DFT results

r²SCAN predicts that IrO8Ti2W (space group Cmm2) (under uniaxial strain of -1.5% in the [001] direction) has a longest center-to-vertex distance in the Ti coordination polyhedron of 2.054 Å and an avg. transverse strain εT of 0.497 %. HSE predicts that Cu2HgSeSnTe3 (space group Cm) (remark: doubtful) has a calculated smallest valence-to-conduction band gap at the same k-point of 0.332 eV.